Computed values

When a La_C center in Si₂CN₄ in Aea2 is calculated with r2SCAN, the La–N nearest-neighbour bond length for charge 0 is 2.04 Å, the off-center displacement of La (charge state 0) is 1.84 Å, the La–N nearest-neighbour bond length for charge -1 is 2.07 Å, the off-center displacement of La (charge state -1) is 1.73 Å, the La–N nearest-neighbour bond length for charge -2 is 2.11 Å and the off-center displacement of La (charge state -2) is 1.86 Å.